Relaxed structures from a DFT study of Ge on P's site at the In core of the 90° Shockley partial in InP (F-43m)

They can include metastable forms and reference structures, such as a clean host or a free molecule. Learned potentials proposed many of the starting structures, and made any amorphous part.

The defect in the dipole's cell (GeIn288P287, net moment 1 μB), relaxed in r2SCAN:
576
Lattice="20.4103 -20.5032 0.021 22.9027 20.5032 -0.0398 0 0 16.707" pbc="T T T"
P 11.425 -10.686 0.03
P 21.137 -7.26 0.003
P 28.303 -7.263 0.002
In 8.963 -6.379 0.01
In 23.546 -6.397 0.001
In 30.702 -6.43 0.024
P 30.781 -3.864 0.01
P 37.692 -3.93 -0.002
P 8.848 -3.824 0.046
P 16.499 -3.842 -0.002
P 23.696 -3.836 -0.003
In 3.955 -2.986 0.005
In 18.938 -2.986 0.001
P 3.559 -0.436 0.039
P 36.879 2.933 -0.008
P 22.072 2.99 -0.01
P 15.003 3.105 -0.01
In 17.38 3.902 -0.002
In 24.488 3.867 -0.013
P 17.442 6.445 0.007
P 24.6 6.421 -0.006
P 31.885 6.356 0.039
In 34.311 7.241 -0.003
In 19.834 7.284 -0.003
In 27.021 7.268 -0.001
P 12.649 9.798 -0.011
P 19.842 9.834 0.004
P 27.055 9.828 -0.007
In 15.044 10.63 0.034
In 22.239 10.695 -0.009
In 29.477 10.687 0.003
P 29.444 13.248 -0.019
P 22.185 13.252 -0.016
In 17.393 14.026 -0.004
In 24.592 14.105 -0.024
P 24.444 16.663 -0.035
In 19.638 17.492 -0.034
In 8.166 0.444 0.07
In 31.867 3.78 0.114
P 15.006 13.177 0.089
In 14.548 0.59 0.196
In 33.184 -3.087 0.288
P 33.931 -0.616 0.901
In 12.058 0.593 1.467
P 36.004 -0.63 1.74
P 12.759 -3.725 1.931
In 12.676 -6.306 2.031
P 30.049 -0.497 2.007
In 25.385 0.448 1.992
In 40.853 0.448 2.031
P 11.429 3.037 2.02
In 6.742 3.911 2.046
In 9.06 7.292 2.038
In 23.218 17.51 2.049
P 22.849 20.06 2.031
P 17.626 -17.507 2.085
In 20.036 -16.647 2.09
P 19.913 -14.094 2.09
P 27.078 -14.048 2.069
In 15.031 -13.266 2.097
In 22.317 -13.237 2.09
P 15.039 -10.688 2.093
P 22.285 -10.681 2.087
P 29.447 -10.672 2.079
In 31.858 -9.895 2.091
In 10.221 -9.769 2.116
In 17.464 -9.823 2.095
In 24.683 -9.819 2.087
P 31.844 -7.358 2.094
P 17.52 -7.257 2.1
P 24.721 -7.264 2.086
P 10.237 -7.186 2.104
In 19.945 -6.403 2.094
In 27.119 -6.419 2.085
P 27.228 -3.862 2.076
P 5.219 -3.815 2.105
P 20.105 -3.842 2.101
In 36.512 -3.143 2.101
In 22.527 -2.967 2.083
In 29.623 -3.038 2.094
In 15.282 -2.935 2.059
P 15.902 -0.444 2.118
P 22.943 -0.426 2.058
In 4.774 0.43 2.128
In 18.276 0.425 2.108
P 4.387 2.978 2.069
P 18.508 2.982 2.085
P 25.709 2.994 2.063
In 35.547 3.716 2.08
In 28.163 3.827 2.072
In 13.79 3.944 2.054
In 20.901 3.855 2.084
P 35.512 6.309 2.071
P 21.006 6.412 2.087
P 28.244 6.393 2.081
P 13.842 6.478 2.086
In 30.679 7.241 2.131
In 16.248 7.265 2.096
In 23.407 7.282 2.085
P 16.246 9.81 2.117
P 23.439 9.841 2.082
P 30.708 9.821 2.094
In 18.637 10.663 2.094
In 25.851 10.7 2.08
P 18.586 13.215 2.094
P 25.814 13.261 2.07
In 20.973 14.085 2.075
In 28.234 14.127 2.072
P 20.831 16.641 2.057
In 34.225 -6.539 2.224
In 7.651 -2.931 2.151
P 7.224 -0.386 2.26
P 33.035 2.882 2.251
P 34.164 -4.001 2.409
In 32.352 0.416 2.651
P 12.319 -0.425 3.851
P 39.566 -0.438 4.049
In 28.828 0.43 4.04
In 37.087 0.424 3.989
In 11.644 -2.896 4.087
P 26.443 -0.437 4.132
In 1.128 0.433 4.146
P 14.926 2.971 4.122
P 36.853 2.965 4.148
P 7.875 3.109 4.142
In 39.291 3.839 4.128
In 10.264 3.942 4.116
P 10.256 6.484 4.121
P 24.43 16.647 4.14
In 19.632 17.525 4.131
P 21.224 -17.518 4.179
In 23.622 -16.658 4.182
P 16.278 -14.105 4.179
P 23.503 -14.104 4.178
In 18.698 -13.246 4.177
In 25.894 -13.242 4.175
P 11.425 -10.687 4.195
P 18.679 -10.686 4.177
P 25.851 -10.692 4.176
In 28.247 -9.865 4.171
In 13.836 -9.769 4.173
In 21.091 -9.828 4.176
P 21.142 -7.27 4.176
P 28.247 -7.325 4.176
P 13.865 -7.186 4.154
In 30.66 -6.591 4.188
In 16.313 -6.366 4.184
In 23.546 -6.403 4.174
In 9.037 -6.244 4.193
P 30.641 -4.068 4.167
P 37.698 -3.905 4.203
P 16.434 -3.802 4.192
P 23.691 -3.846 4.169
P 9.07 -3.636 4.198
In 3.934 -2.997 4.181
In 18.9 -2.966 4.18
In 26.094 -2.984 4.163
P 3.528 -0.452 4.166
P 19.358 -0.433 4.237
In 14.713 0.398 4.196
In 21.789 0.438 4.178
P 29.357 2.948 4.184
P 22.088 2.988 4.166
In 17.314 3.832 4.165
In 24.505 3.859 4.155
P 17.41 6.39 4.182
P 24.618 6.421 4.165
P 31.88 6.351 4.243
In 34.313 7.233 4.163
In 12.653 7.292 4.171
In 19.805 7.25 4.174
In 27.037 7.284 4.166
P 12.641 9.83 4.176
P 19.829 9.806 4.178
P 27.082 9.852 4.164
In 15.051 10.615 4.213
In 22.225 10.677 4.171
In 29.506 10.735 4.174
P 22.175 13.234 4.163
P 29.511 13.315 4.158
In 17.394 14.043 4.188
In 24.578 14.092 4.156
In 31.851 3.773 4.333
P 15.026 13.154 4.265
In 8.35 0.589 4.378
In 32.927 -3.124 4.489
P 32.253 -0.636 5.128
In 10.837 0.585 5.643
P 30.174 -0.631 5.95
P 36.124 -0.503 6.135
In 40.814 0.433 6.143
In 29.584 -3.125 6.24
In 25.353 0.462 6.249
P 11.434 3.035 6.172
In 13.822 3.859 6.222
In 28.129 3.857 6.245
P 13.836 6.415 6.239
In 9.062 7.284 6.218
P 25.804 13.243 6.243
In 20.971 14.092 6.248
In 28.222 14.104 6.243
P 20.824 16.65 6.222
In 23.211 17.519 6.221
P 22.84 20.071 6.186
P 17.599 -17.518 6.261
In 20.016 -16.659 6.265
P 19.901 -14.102 6.269
P 27.079 -14.059 6.273
In 15.073 -13.221 6.268
In 22.308 -13.247 6.267
P 15.055 -10.656 6.258
P 22.276 -10.689 6.268
P 29.448 -10.674 6.26
In 31.853 -9.874 6.288
In 10.222 -9.772 6.28
In 17.48 -9.813 6.263
In 24.675 -9.829 6.264
P 17.532 -7.254 6.258
P 24.707 -7.275 6.266
P 31.844 -7.335 6.3
P 10.235 -7.188 6.276
In 19.954 -6.402 6.263
In 27.108 -6.448 6.268
In 12.671 -6.303 6.265
P 27.192 -3.895 6.264
P 5.196 -3.846 6.258
P 20.111 -3.846 6.256
P 12.741 -3.716 6.271
In 36.505 -3.05 6.277
In 22.531 -2.975 6.258
In 7.614 -2.934 6.25
In 15.245 -2.92 6.303
P 6.98 -0.442 6.297
P 22.946 -0.435 6.268
In 4.616 0.423 6.285
In 18.115 0.431 6.311
P 4.378 2.984 6.254
P 18.485 2.976 6.257
P 25.689 3.005 6.255
In 20.891 3.841 6.251
In 35.641 3.839 6.276
In 6.748 3.896 6.251
P 21.001 6.401 6.259
P 28.234 6.415 6.263
P 35.561 6.396 6.25
In 16.231 7.246 6.271
In 23.405 7.268 6.252
In 30.666 7.268 6.307
P 16.241 9.795 6.298
P 23.435 9.827 6.256
P 30.703 9.839 6.271
In 18.635 10.647 6.266
In 25.848 10.683 6.253
P 18.592 13.198 6.266
In 34.236 -6.529 6.368
P 15.654 -0.38 6.42
P 33.22 2.938 6.431
P 34.189 -3.986 6.486
In 33.845 0.463 6.822
P 10.56 -0.443 8.017
In 29.127 0.436 8.192
In 37.361 0.402 8.17
In 28.276 -9.819 8.348
P 13.894 -7.225 8.333
P 8.844 -3.819 8.333
P 16.496 -3.841 8.343
In 26.101 -2.959 8.345
In 11.263 -2.919 8.269
P 39.747 -0.455 8.279
P 26.64 -0.431 8.262
In 1.097 0.427 8.347
In 21.754 0.441 8.336
P 36.879 2.932 8.346
P 7.937 2.988 8.308
P 22.069 2.989 8.346
P 29.391 2.976 8.311
P 15.004 3.105 8.333
In 10.29 3.912 8.257
In 17.38 3.901 8.349
In 24.487 3.866 8.342
In 39.291 3.854 8.323
P 24.599 6.42 8.348
P 10.255 6.455 8.297
In 34.311 7.242 8.341
In 12.658 7.256 8.323
In 19.834 7.282 8.349
P 12.648 9.796 8.339
P 27.055 9.827 8.348
In 22.237 10.692 8.344
P 22.181 13.249 8.337
P 29.443 13.247 8.34
In 17.393 14.025 8.35
In 24.588 14.101 8.332
P 24.436 16.657 8.306
In 19.637 17.492 8.322
P 21.216 -17.52 8.355
In 23.611 -16.651 8.355
P 16.28 -14.091 8.361
P 23.509 -14.094 8.356
In 18.699 -13.236 8.36
In 25.895 -13.205 8.351
P 11.424 -10.685 8.367
P 18.674 -10.675 8.358
P 25.874 -10.655 8.353
In 13.842 -9.795 8.352
In 21.087 -9.82 8.356
P 21.137 -7.26 8.357
P 28.303 -7.265 8.356
In 8.96 -6.372 8.373
In 16.333 -6.395 8.351
In 23.545 -6.397 8.355
In 30.702 -6.431 8.377
P 30.782 -3.865 8.364
P 37.691 -3.93 8.353
P 23.696 -3.836 8.351
In 3.945 -2.99 8.352
In 18.935 -2.986 8.35
P 3.516 -0.446 8.401
P 19.346 -0.448 8.358
In 8.176 0.413 8.357
P 17.442 6.444 8.358
P 31.885 6.356 8.391
In 27.02 7.267 8.354
P 19.841 9.832 8.357
In 15.043 10.629 8.385
In 29.476 10.687 8.364
P 15.006 13.177 8.442
In 31.867 3.78 8.466
In 33.184 -3.087 8.643
In 14.547 0.593 8.552
P 33.932 -0.617 9.255
In 12.038 0.621 9.779
P 36.005 -0.63 10.096
P 12.773 -3.7 10.286
In 25.384 0.446 10.345
P 11.434 3.062 10.344
P 17.624 -17.507 10.441
In 20.034 -16.646 10.445
P 19.911 -14.093 10.445
P 27.087 -14.072 10.425
In 22.315 -13.235 10.441
P 15.035 -10.685 10.447
P 22.284 -10.679 10.441
P 29.448 -10.679 10.432
In 31.859 -9.898 10.441
In 17.46 -9.822 10.448
In 24.683 -9.82 10.442
P 31.844 -7.36 10.447
P 24.721 -7.265 10.441
P 10.237 -7.208 10.449
In 19.942 -6.403 10.447
In 27.119 -6.421 10.439
In 12.659 -6.286 10.387
P 27.228 -3.863 10.43
P 5.199 -3.818 10.436
In 22.524 -2.968 10.435
In 29.623 -3.039 10.448
In 15.283 -2.941 10.408
P 30.05 -0.498 10.36
P 22.943 -0.427 10.414
In 40.85 0.448 10.393
P 4.389 2.991 10.421
P 18.501 2.982 10.44
P 25.707 2.992 10.417
In 35.546 3.719 10.433
In 28.162 3.824 10.426
In 6.762 3.882 10.373
In 20.896 3.853 10.439
In 13.797 3.958 10.391
P 35.509 6.313 10.421
P 21.003 6.409 10.44
P 28.243 6.389 10.435
P 13.843 6.488 10.433
In 9.065 7.284 10.381
In 16.251 7.269 10.446
In 23.404 7.279 10.438
P 23.435 9.837 10.435
P 30.708 9.815 10.45
In 18.639 10.664 10.447
In 25.847 10.697 10.436
P 18.586 13.216 10.448
P 25.812 13.257 10.423
In 20.973 14.086 10.429
In 28.234 14.125 10.438
P 20.836 16.642 10.411
In 23.225 17.509 10.402
P 22.844 20.058 10.399
In 15.028 -13.264 10.45
In 10.223 -9.776 10.457
P 17.517 -7.256 10.454
P 20.102 -3.843 10.452
In 36.513 -3.143 10.456
In 7.638 -2.951 10.483
P 7.189 -0.39 10.543
P 15.869 -0.44 10.495
In 4.748 0.446 10.459
In 18.251 0.426 10.475
In 30.677 7.239 10.484
P 16.247 9.813 10.469
In 34.225 -6.54 10.577
P 33.034 2.882 10.604
P 34.164 -4.002 10.764
In 32.352 0.416 11.004
P 12.232 -0.38 12.209
In 37.086 0.426 12.345
In 11.613 -2.884 12.441
P 39.565 -0.439 12.409
In 28.829 0.429 12.392
In 10.301 3.951 12.443
P 21.229 -17.518 12.532
In 23.622 -16.645 12.53
P 16.275 -14.104 12.532
P 23.504 -14.095 12.531
In 18.695 -13.244 12.531
In 25.9 -13.248 12.523
P 11.421 -10.688 12.547
P 18.676 -10.685 12.531
P 25.854 -10.698 12.528
In 28.25 -9.869 12.523
In 13.828 -9.763 12.525
In 21.088 -9.828 12.53
P 21.14 -7.27 12.529
P 28.248 -7.328 12.529
P 13.858 -7.18 12.504
In 30.66 -6.592 12.541
In 16.306 -6.365 12.538
In 23.544 -6.402 12.526
In 9.04 -6.239 12.546
P 30.641 -4.069 12.52
P 16.436 -3.801 12.545
P 23.689 -3.846 12.521
Ge 9.078 -3.616 12.545
In 3.952 -2.999 12.534
In 18.898 -2.969 12.534
In 26.092 -2.985 12.516
P 3.549 -0.447 12.523
P 26.444 -0.439 12.484
In 1.142 0.433 12.504
In 21.784 0.435 12.531
P 29.357 2.946 12.537
P 14.918 2.995 12.475
P 22.083 2.985 12.521
P 36.851 2.968 12.502
P 7.911 3.108 12.499
In 17.316 3.839 12.521
In 39.289 3.84 12.482
In 24.501 3.854 12.509
P 17.408 6.396 12.536
P 24.611 6.414 12.519
P 10.259 6.486 12.474
In 34.312 7.234 12.516
In 12.658 7.295 12.522
In 19.805 7.253 12.528
In 27.03 7.274 12.52
P 12.641 9.832 12.529
P 19.829 9.808 12.531
P 27.072 9.837 12.518
In 22.226 10.679 12.524
In 29.493 10.723 12.528
P 22.177 13.237 12.517
P 29.51 13.287 12.51
In 17.395 14.043 12.542
In 24.582 14.095 12.509
P 24.441 16.652 12.494
In 19.638 17.525 12.486
P 37.702 -3.904 12.558
P 19.353 -0.435 12.591
In 14.66 0.435 12.555
P 31.88 6.349 12.597
In 15.052 10.616 12.566
P 15.027 13.155 12.619
In 8.223 0.582 12.673
In 31.85 3.773 12.686
In 32.926 -3.124 12.843
P 32.252 -0.636 13.481
In 10.959 0.609 14.147
P 30.174 -0.632 14.303
P 36.121 -0.504 14.489
In 40.821 0.433 14.498
P 11.421 3.078 14.545
P 22.852 20.072 14.542
P 17.602 -17.517 14.613
In 20.02 -16.659 14.617
P 19.901 -14.102 14.622
P 27.087 -14.064 14.623
In 15.071 -13.22 14.621
In 22.307 -13.245 14.622
P 15.052 -10.655 14.608
P 22.276 -10.688 14.621
P 29.45 -10.676 14.614
In 31.855 -9.874 14.644
In 10.226 -9.783 14.645
In 17.477 -9.812 14.617
In 24.674 -9.828 14.613
P 17.53 -7.254 14.61
P 24.707 -7.275 14.617
P 10.237 -7.215 14.636
In 19.952 -6.403 14.616
In 27.108 -6.448 14.619
In 12.661 -6.298 14.617
P 27.191 -3.895 14.616
P 5.194 -3.835 14.632
P 20.109 -3.848 14.61
P 12.769 -3.709 14.615
In 29.583 -3.125 14.593
In 36.505 -3.05 14.629
In 7.632 -2.959 14.614
In 22.53 -2.976 14.612
P 22.95 -0.438 14.616
In 4.648 0.454 14.626
In 25.356 0.46 14.601
P 4.386 3.003 14.602
P 18.482 2.977 14.611
P 25.689 3.003 14.608
In 20.889 3.841 14.605
In 35.639 3.842 14.632
In 6.763 3.891 14.62
In 13.838 3.871 14.588
In 28.128 3.854 14.599
P 13.832 6.423 14.598
P 21 6.401 14.613
P 28.232 6.412 14.616
P 35.558 6.399 14.607
In 16.232 7.249 14.627
In 9.068 7.283 14.576
In 23.404 7.269 14.606
P 23.435 9.828 14.61
P 30.703 9.832 14.623
In 18.636 10.649 14.62
In 25.847 10.686 14.604
P 18.594 13.2 14.62
P 25.808 13.246 14.596
In 20.974 14.094 14.601
In 28.229 14.11 14.582
P 20.833 16.653 14.577
In 23.224 17.52 14.577
P 31.844 -7.335 14.654
In 34.237 -6.529 14.722
In 15.256 -2.92 14.664
P 7.033 -0.431 14.689
In 18.105 0.432 14.659
In 30.664 7.265 14.661
P 16.242 9.797 14.652
P 34.189 -3.986 14.839
P 15.638 -0.372 14.759
P 33.219 2.938 14.785
In 33.843 0.464 15.175
P 10.533 -0.468 16.431
In 29.127 0.436 16.546
In 37.36 0.402 16.521
In 11.273 -2.956 16.601
P 39.746 -0.455 16.629
P 26.641 -0.431 16.615
P 21.222 -17.521 16.705
In 23.615 -16.651 16.714
P 16.28 -14.091 16.713
P 23.51 -14.094 16.708
In 18.699 -13.236 16.713
In 25.893 -13.2 16.698
P 18.674 -10.675 16.71
P 25.873 -10.651 16.701
In 13.843 -9.8 16.706
In 21.087 -9.82 16.71
In 28.276 -9.817 16.7
P 13.897 -7.23 16.679
In 16.334 -6.396 16.704
In 26.101 -2.959 16.698
P 19.356 -0.449 16.696
In 1.125 0.428 16.695
In 21.761 0.442 16.683
P 7.934 3.008 16.693
P 29.391 2.975 16.665
In 10.289 3.923 16.661
In 39.292 3.854 16.676
P 10.255 6.462 16.662
In 12.66 7.259 16.688
